Simulation summary

[DFT-PBE] Cd5S4Se in I4/mmm: E_form = -0.6 eV/atom
[CHGNet 0.3.0 (machine-learned potential)] ScGe2SbS5, atomically thin sheet, ε = +2% along the shortest lattice translation, zero transverse strain: total energy per atom referenced to zero strain = -2.082 meV atom⁻¹, uniaxial stress (tension positive) = 0.608 N/m